First-principles data

Formula  Symmetry  Case  Theory  Electronic density of states near the Fermi level (within about 0.2 eV) [states/eV per atom]  E_strain [meV atom⁻¹]  Tension-positive uniaxial stress [GPa]
CaCoRuGe2  I-4m2  +2.4% uniaxial strain along [001], other dimensions held  PBEsol  0.620  4.500  3.581